{"formula": "SiN:H (amorphous, H content 20 at.%, model Si44N62H26)", "case": "reaction Si-N + HF → Si-F + H-N of one molecule with one Si-N bond, at one 1.78 Å bond picked for a low transition state, with the attacked Si bonded to 4 N, and the leaving N to 1 H and 2 Si at angles of 112° and 133° to the bond", "xc": "PBE0-D3(BJ) on r²SCAN+rVV10 geometries", "remark": "not checked against measurements; the glass is a bond-switching model", "reactant complex energy with respect to the isolated molecule and the empty glass [eV]": -0.53}
{"formula": "non-crystalline SiO2", "case": "reaction Si-O + H2O → Si-OH + H-O of one molecule with one Si-O bond, at one 1.65 Å bond picked for a low product, with the attacked Si bonded to 4 O, and the leaving O to 2 Si at an angle of 157° to the bond", "xc": "r²SCAN+rVV10", "remark": "not checked against measurements; a learned potential made the glass", "reactant complex energy with respect to the isolated molecule and the empty glass [eV]": -0.10}
{"formula": "Si-rich a-SiN:H with 13 at.% H (Si52N56H16 model)", "case": "reaction Si-H + HF → Si-F + H2 of one molecule with one Si-H bond, at one 1.48 Å bond picked as typical, with the attacked Si bonded to 1 H and 3 N, and the leaving H to 1 Si", "xc": "PBE0-D3(BJ) on r²SCAN+rVV10 geometries", "remark": "not checked against measurements; the glass is a bond-switching model", "reactant complex energy with respect to the isolated molecule and the empty glass [eV]": -0.41}
{"formula": "H12Si108 model of a-Si:H with 10% H", "case": "reaction Si-Si + H2O → Si-OH + H-Si of one molecule with one Si-Si bond, at one 2.43 Å bond picked for a low transition state and for a low product, with the attacked Si bonded to 4 Si, and the leaving Si to 4 Si at angles of 62°, 91° and 119° to the bond", "xc": "r²SCAN on r²SCAN+rVV10 geometries", "remark": "not checked against measurements; a learned potential made the glass; some cells of the glass have a lower form", "reactant complex energy with respect to the isolated molecule and the empty glass [eV]": 0.34}
{"formula": "amorphous SiO2 with one OH group to six Si (modelled as Si36O75H6)", "case": "reaction Si-OH + HF → Si-F + H2O of one molecule with one Si-OH bond, at one 1.61 Å bond picked as typical, with the attacked Si bonded to 4 O, and the leaving O to 1 H and 1 Si at an angle of 124° to the bond", "xc": "r²SCAN on r²SCAN+rVV10 geometries", "remark": "not checked against measurements; the glass is a bond-switching model", "reactant complex energy with respect to the isolated molecule and the empty glass [eV]": -0.53}
{"formula": "Si36N22C28H54 model of a-SiCN:H at 39 at% H", "case": "reaction Si-N + HCl → Si-Cl + H-N of one molecule with one Si-N bond, at one 1.77 Å bond picked as typical, with the attacked Si bonded to 1 N and 3 C, and the leaving N to 3 Si at angles of 113° and 119° to the bond", "xc": "r²SCAN+rVV10", "remark": "not checked against measurements; the glass is a bond-switching model", "reactant complex energy with respect to the isolated molecule and the empty glass [eV]": -0.40}
{"formula": "hydrogen-containing amorphous carbon (36 at.% H, cell formula C96H54)", "case": "reaction C=C + H2O → C(OH)-CH of one molecule with one C=C bond, at one 1.34 Å bond picked for a low transition state, with the attacked C bonded to 3 C, and the double bond's other C to 1 H and 2 C at angles of 116° and 128° to the bond", "xc": "PBE0-D3(BJ) on r²SCAN+rVV10 geometries", "remark": "not checked against measurements; the glass is a bond-switching model", "reactant complex energy with respect to the isolated molecule and the empty glass [eV]": -0.31}
{"formula": "non-crystalline LaAlO3", "case": "reaction La-O + H2O → La-OH + H-O of one molecule with one La-O bond, at one 2.48 Å bond picked as typical, with the attacked La bonded to 8 O, and the leaving O to 4 La at angles of 94°, 98° and 147° to the bond", "xc": "PBE0-D3(BJ) on r²SCAN+rVV10 geometries", "remark": "not checked against measurements; a learned potential made the glass; other bonds change too; the search is unsure in glasses with a metal", "reactant complex energy with respect to the isolated molecule and the empty glass [eV]": -0.20}
{"formula": "a-SiC:H with 42 at.% H (modeled as Si40C44H60)", "case": "reaction Si-Si + NH3 → Si-NH2 + H-Si of one molecule with one Si-Si bond, at one 2.31 Å bond picked as typical, with the attacked Si bonded to 1 H, 2 C and 1 Si, and the leaving Si to 2 C and 2 Si at angles of 103°, 113° and 114° to the bond", "xc": "PBE0-D3(BJ) on r²SCAN+rVV10 geometries", "remark": "not checked against measurements; the glass is a bond-switching model", "reactant complex energy with respect to the isolated molecule and the empty glass [eV]": -0.10}
{"formula": "borophosphosilicate glass with three B and two P to 14 Si (modelled as Si28B6P4O75)", "case": "reaction Si-O + NH3 → Si-NH2 + H-O of one molecule with one Si-O bond, at one 1.65 Å bond picked for a low product, with the attacked Si bonded to 4 O, and the leaving O to 1 P and 1 Si at an angle of 137° to the bond", "xc": "PBE0-D3(BJ) on r²SCAN+rVV10 geometries", "remark": "not checked against measurements; the glass is a bond-switching model", "reactant complex energy with respect to the isolated molecule and the empty glass [eV]": -0.30}
{"formula": "amorphous SiBCN (hydrogen content 8 at.%, cell composition Si28B24N54C8H10)", "case": "reaction Si-N + NH3 → Si-NH2 + H-N of one molecule with one Si-N bond, at one 1.71 Å bond picked for a low transition state, with the attacked Si bonded to 2 N and 1 C, and the leaving N to 3 Si at angles of 112° and 114° to the bond", "xc": "r²SCAN+rVV10", "remark": "not checked against measurements; the glass is a bond-switching model; this glass's gap and easiest reactions may be those of defects", "reactant complex energy with respect to the isolated molecule and the empty glass [eV]": -1.88}
{"formula": "organosilicate glass (SiCOH) with CH2 as a quarter of its bridges (modelled as Si32C16O48H32)", "case": "reaction Si-O + NH3 → Si-NH2 + H-O of one molecule with one Si-O bond, at one 1.62 Å bond picked as typical, with the attacked Si bonded to 4 O, and the leaving O to 2 Si at an angle of 144° to the bond", "xc": "r²SCAN on r²SCAN+rVV10 geometries", "remark": "not checked against measurements; the glass is a bond-switching model", "reactant complex energy with respect to the isolated molecule and the empty glass [eV]": 0.08}
{"formula": "organosilicate glass (SiCOH) with two methyl groups to three Si (modelled as Si27C18O45H54)", "case": "reaction Si-O + HCl → Si-Cl + H-O of one molecule with one Si-O bond, at one 1.64 Å bond picked for a low product, with the attacked Si bonded to 3 O and 1 C, and the leaving O to 2 Si at an angle of 140° to the bond", "xc": "r²SCAN+rVV10", "remark": "not checked against measurements; the glass is a bond-switching model", "reactant complex energy with respect to the isolated molecule and the empty glass [eV]": -0.23}
{"formula": "non-crystalline HfSiO4", "case": "reaction Hf-O + NH3 → Hf-NH2 + H-O of one molecule with one Hf-O bond, at one 2.16 Å bond picked as typical, with the attacked Hf bonded to 7 O, and the leaving O to 3 Hf at angles of 90° and 147° to the bond", "xc": "r²SCAN on r²SCAN+rVV10 geometries", "remark": "not checked against measurements; a learned potential made the glass; other bonds change too; the search is unsure in glasses with a metal", "reactant complex energy with respect to the isolated molecule and the empty glass [eV]": -0.61}
{"formula": "non-crystalline Nb2O5", "case": "reaction Nb-O + H2O → Nb-OH + H-O of one molecule with one Nb-O bond, at one 2.05 Å bond picked as typical, with the attacked Nb bonded to 7 O, and the leaving O to 2 Nb at an angle of 110° to the bond", "xc": "r²SCAN+rVV10", "remark": "not checked against measurements; a learned potential made the glass; other bonds change too; the search is unsure in glasses with a metal", "reactant complex energy with respect to the isolated molecule and the empty glass [eV]": -0.93}
{"formula": "non-crystalline Ta2O5", "case": "reaction Ta-O + HF → Ta-F + H-O of one molecule with one Ta-O bond, at one 2.01 Å bond picked for a low transition state, with the attacked Ta bonded to 5 O, and the leaving O to 3 Ta at angles of 100° and 141° to the bond", "xc": "r²SCAN on r²SCAN+rVV10 geometries", "remark": "not checked against measurements; a learned potential made the glass; the search is unsure in glasses with a metal", "reactant complex energy with respect to the isolated molecule and the empty glass [eV]": -0.49}
{"formula": "phosphosilicate glass (PSG) with P:Si = 1:8 (Si32P4O74 model)", "case": "reaction P=O + HF → P(F)-OH of one molecule with one P=O bond, at one 1.46 Å bond picked for a low transition state, with the attacked P bonded to 4 O, and the double bond's O to 1 P", "xc": "PBE0-D3(BJ) on r²SCAN+rVV10 geometries", "remark": "not checked against measurements; the glass is a bond-switching model", "reactant complex energy with respect to the isolated molecule and the empty glass [eV]": -0.48}
{"formula": "amorphous SiO_x (x = 1.75) in a supercell of composition Si40O70", "case": "reaction Si-Si + H2O → Si-OH + H-Si of one molecule with one Si-Si bond, at one 2.35 Å bond picked for a low product and as typical, with the attacked Si bonded to 3 O and 1 Si, and the leaving Si to 3 O and 1 Si at angles of 102°, 103° and 132° to the bond", "xc": "PBE0-D3(BJ) on r²SCAN+rVV10 geometries", "remark": "not checked against measurements; the glass is a bond-switching model", "reactant complex energy with respect to the isolated molecule and the empty glass [eV]": -0.53}
{"formula": "non-crystalline HfO2", "case": "reaction Hf-O + H2O → Hf-OH + H-O of one molecule with one Hf-O bond, at one 2.08 Å bond picked for a low transition state, with the attacked Hf bonded to 6 O, and the leaving O to 3 Hf at angles of 106° and 147° to the bond", "xc": "PBE0-D3(BJ) on r²SCAN+rVV10 geometries", "remark": "not checked against measurements; a learned potential made the glass; other bonds change too; the search is unsure in glasses with a metal", "reactant complex energy with respect to the isolated molecule and the empty glass [eV]": -1.20}
{"formula": "SiCO glass without hydrogen (carbon content 9 at.%, represented by Si42C10O64)", "case": "reaction Si-O + H2O → Si-OH + H-O of one molecule with one Si-O bond, at one 1.67 Å bond picked for a low transition state, with the attacked Si bonded to 4 O, and the leaving O to 2 Si at an angle of 133° to the bond", "xc": "rev-vdW-DF2 on r²SCAN+rVV10 geometries", "remark": "not checked against measurements; the glass is a bond-switching model; other bonds change too", "reactant complex energy with respect to the isolated molecule and the empty glass [eV]": -0.77}
{"formula": "non-crystalline La2Si2O7", "case": "reaction Si-O + H2O → Si-OH + H-O of one molecule with one Si-O bond, at one 1.64 Å bond picked as typical, with the attacked Si bonded to 4 O, and the leaving O to 1 Si and 2 La at angles of 95° and 118° to the bond", "xc": "r²SCAN+rVV10", "remark": "not checked against measurements; a learned potential made the glass; other bonds change too; the search is unsure in glasses with a metal", "reactant complex energy with respect to the isolated molecule and the empty glass [eV]": -0.36}
{"formula": "non-crystalline Si2N2O", "case": "reaction Si-N + NH3 → Si-NH2 + H-N of one molecule with one Si-N bond, at one 1.72 Å bond picked as typical, with the attacked Si bonded to 4 N, and the leaving N to 3 Si at angles of 118° and 128° to the bond", "xc": "r²SCAN+rVV10", "remark": "not checked against measurements; a learned potential made the glass", "reactant complex energy with respect to the isolated molecule and the empty glass [eV]": 0.71}
{"formula": "fluorinated silicate glass (SiOF) containing 7 at.% F (Si36F8O68 cell)", "case": "reaction Si-O + H2O → Si-OH + H-O of one molecule with one Si-O bond, at one 1.62 Å bond picked for a low transition state, with the attacked Si bonded to 1 F and 3 O, and the leaving O to 2 Si at an angle of 135° to the bond", "xc": "r²SCAN on r²SCAN+rVV10 geometries", "remark": "not checked against measurements; the glass is a bond-switching model", "reactant complex energy with respect to the isolated molecule and the empty glass [eV]": -0.25}
{"formula": "OSG (SiCOH) with one methyl group per three Si atoms (modeled as Si30C10O55H30)", "case": "reaction Si-CH3 + H2 → Si-H + CH4 of one molecule with one Si-CH3 bond, at one 1.83 Å bond picked for a low product, with the attacked Si bonded to 3 O and 1 C, and the leaving C to 3 H and 1 Si at angles of 110°, 111° and 112° to the bond", "xc": "r²SCAN on r²SCAN+rVV10 geometries", "remark": "not checked against measurements; the glass is a bond-switching model", "reactant complex energy with respect to the isolated molecule and the empty glass [eV]": 0.31}